Calculated properties

formula	symmetry	method	volume [Å³ per atom]
In₂Ga₂La₂O	I4/mmm, No. 139	MACE-MPA-0 (machine-learned potential)	25.3